First-principles data

## trigonal AlSiCN (P3m1)
TASK results
calculated difference between the minimum direct gap and the fundamental gap with the TASK functional: 1.27 eV